{"formula": "amorphous SiO2 with 4.1 OH per nm²", "case": "Mo(CO)6 adsorbed on a full inhibitor layer of butanoic acid (bound by nPrCOOH + OH* → C4H7O2* + H2O; 3.4 per nm²), less one molecule per cell,, 1.45 nm² cell", "xc": "transition-state theory on HSE06-D3(BJ)//r2SCAN+rVV10", "remark": "not checked against measurements; one patch of a glass that a learned potential made; the slab has a lower form; with estimated vibrations", "Arrhenius activation energy for molecular desorption (250 °C) [eV]": 0.65, "log10 of the molecular desorption rate constant in s⁻¹ at 150 °C": 8.7, "log10 of the molecular desorption rate constant in s⁻¹ at 250 °C": 10.2, "log10 of the molecular desorption rate constant in s⁻¹ at 350 °C": 11.2}
{"formula": "H-covered Si(001)-2×1", "case": "band of the antisymmetric stretch of H bonded to two Si (one mode per cell) at the reacting site after the step H* + H* → H2(g) (with both atoms from the first of two neighbouring top atoms that aren't dimerised (SiH-H and SiH-H); each site atom also has an outer H), 2.4 nm² cell", "xc": "PBEsol", "remark": "not checked against measurements; the product may have lower forms", "infrared intensity per cell for polarization perpendicular to the surface [km/mol]": 7.4}
{"formula": "Ir(CH₂CHCH)(CO)₃* → Ir(CO)₃* + CH₂CHCH* on Ir(111)", "xc": "RPBE//rev-vdW-DF2", "remark": "this method puts whole depositions too far uphill", "reaction energy at infinite separation of the adsorbed species [eV]": -0.81}
{"formula": "monoclinic ZnGaInO₄", "sg": "P2/m, no. 10", "case": "pair made of a W atom occupying an In lattice site and a Zn vacancy, ordered cation distribution, stable (not metastable) configuration for each charge state", "xc": "DD-r2SCAN", "remark": "not checked against measurements", "relaxation volume (charge state +1, electron reservoir at the VBM) [Å³]": -3.2, "trace of the relaxation volume tensor for q = +1, EF at the CBM [Å³]": 0.5, "biaxial strain coefficient of the formation energy ((001) plane, tensile strain positive) in charge state +1, Fermi energy at the valence-band maximum [meV/%]": 95, "formation energy strain slope, uniaxial tension ∥ [100], q = +1, EF − E_VBM = 0 [meV/%]": -16}
{"formula": "gas-phase reaction V(SMe)4 → V(SMe)3 + SMe", "xc": "r2SCAN-D4//PBE0-D3(BJ)", "remark": "not checked against measurements", "bond dissociation energy at 298 K (as an enthalpy) [kJ/mol]": 278.5}
{"formula": "aqueous cleavage of the Si-N bond of Si(NH2)2(OH)-NHSiH3 (a cluster model of silicon nitride) by NH2OH (by its O)", "case": "3 added explicit waters, c(etchant) = 1 mol/L, along the associative path", "xc": "r2SCAN-D4/SMD//B3LYP-D4", "remark": "this method missed its lab check", "G_rel of the reactant complex (RC) at 25 °C, with the infinitely separated reactants set to zero [kJ/mol]": 11.1, "free energy of the Si–O bond-forming transition state TS1 relative to the isolated reactants at 25 °C [kJ/mol]": 49.1, "ΔG(INT1, adduct) at 25 °C relative to separated reactants [kJ/mol]": 9.2, "ΔG(IM2) relative to isolated reactants (adduct, T = 25 °C) [kJ/mol]": -12.0, "free energy at 25 °C of the third activated complex (2 hydrogen transfers) with the separated reactants taken as zero [kJ/mol]": 39.7, "G_rel of the 3rd intermediate (adduct, T = 25 °C, zero at isolated reactants) [kJ/mol]": 20.2}
{"formula": "gas-phase reaction SiH3(StBu) → SiH3(SH) + Me2C=CH2", "xc": "PBE0-D3(BJ)", "remark": "not checked against measurements", "reaction enthalpy change, ΔH_rxn (298 K) [kJ/mol]": 82.2, "reaction entropy at 298 K and 1 bar [J/(mol K)]": 174}
{"formula": "loss of one O atom from adsorbed CCHCHCHCO to the Ni(111) surface, leaving CCHCHCHC* and O*", "xc": "RPBE//rev-vdW-DF2", "Ea from the adsorbed reactant [eV]": 0.69}
{"formula": "amorphous 5:1:6 indium-gallium-zinc oxide", "case": "O atom (bonded to 2 In and 2 Zn; 3.57 Å from the defect) at interstitial H (charge -1; as H on metal; nearest metals Ga at 1.6 Å, Ga at 2.4 Å, Zn at 2.4 Å, Zn at 2.9 Å and In at 3.2 Å)", "xc": "r2SCAN", "remark": "such values missed their lab check; a learned potential made the glass; usually not the lowest form at this charge", "¹⁷O NMR quadrupolar coupling parameter C_Q [MHz]": -2.97, "electric-field-gradient (EFG) asymmetry η": 0.19}
{"formula": "monoclinic HfO2", "sg": "P21/c", "case": "W on Hf's site, charge 0, spin 1, about C1 symmetry, nucleus: O with 1 W at 2.14 Å and 3 Hf at 2.16 to 2.24 Å, 2.14 Å from the atom with the most spin", "xc": "r2SCAN on HSE06 geometries", "nuclear quadrupole coupling constant of ¹⁷O [MHz]": -1.89, "spin density integrated over the atom's Voronoi cell [electrons]": 0.065}
{"formula": "wurtzite-type CoO(0001) surface with a bridging OH coverage of 5.7 nm⁻² (model of the native oxide of Co)", "case": "reaction Ru(tmm)(CO)3 → Ru(tmm)(CO)2* + CO (Ru(tmm)(CO)3 = tricarbonyl(trimethylenemethane)ruthenium), A = 1.40 nm² per cell", "xc": "r2SCAN+rVV10", "remark": "not checked against measurements", "ΔE, separated reactants → adsorbed products [eV]": 0.40, "E(separated products) − E(separated reactants) [eV]": 0.48, "byproduct desorption energy, E_des [eV]": 0.08}
{"formula": "3C-SiC", "sg": "F-43m, no. 216", "case": "interstitial Zn atom, charge state +2, free-carrier scattering neglected", "xc": "PBEsol (partly with r2SCAN force constants) + T-matrix and Boltzmann transport", "remark": "the same calculation in r2SCAN missed its lab check on dopants that give free carriers; the defect's scattering is probably a little low; may not be converged in the phonon mesh", "defect concentration nd that lowers κL by 10% at room temperature [cm^-3]": 2.3e+18, "defect concentration nd that lowers κL by 50% at room temperature [cm^-3]": 4.9e+19}
{"formula": "a 6-atom Ti cluster on Cu(100)", "case": "lowest heaped or upright form", "xc": "r2SCAN+rVV10", "minimum Ti-Ti interatomic distance in the cluster [Å]": 2.52, "shortest distance to a surface Cu atom [Å]": 2.48, "net Bader charge of the cluster [e]": 3.21, "ms of the cluster (Hirshfeld, net) [μ_B]": 2.6, "adhesion energy from a single-point free-cluster reference at the supported geometry (positive if bound) [eV]": 13.08}
{"formula": "amorphous 1:1:2 indium-gallium-zinc oxide", "case": "Zn atom (bonded to 4 O; 3.55 Å from the defect) at interstitial H (charge +1; as a hydroxyl; nearest metals Zn at 2.4 Å, Zn at 2.6 Å, Zn at 2.9 Å, In at 2.9 Å and In at 3.4 Å)", "xc": "LAK on r2SCAN geometries", "remark": "such values missed their lab check; a learned potential made the glass", "⁶⁷Zn quadrupolar coupling constant C_Q [MHz]": 28.5}
{"formula": "pristine Ru(0001)", "case": "reaction Ru(tmm)(CO)3 → Ru(tmm)(CO)2* + CO* (Ru(tmm)(CO)3 = tricarbonyl(trimethylenemethane)ruthenium) at a full inhibitor layer of ethanol (bound by EtOH → C2H5O* + ½ H2; 5.7 per nm²), surface cell area 1.57 nm², p = 10 Pa", "xc": "transition-state theory on optB88-vdW//r2SCAN+rVV10", "remark": "not checked against measurements; from a constrained structure, not a true saddle; the inhibitors move aside, over an unknown barrier; the top may be a constrained point on the way into the layer; with estimated vibrations", "log10 of the rate constant from the adsorbed state in s⁻¹ at 250 °C": -7.2}
{"formula": "PtSi", "sg": "Pnma", "case": "jump of one host Pt atom into a neighboring Pt vacancy, 2.87 Å jump with fractional vector -0.5, 0, 0.12", "xc": "r2SCAN + a wind-force scattering model", "remark": "this method missed its lab check; the crystal distorts easily, so it may depend on the cell; its sign is often wrong in transition metals", "electromigration wind-force coefficient K, Z*_wind × ρ, with j parallel to the jump vector (negative = force in the direction of electron flow) [uOhm cm]": -468}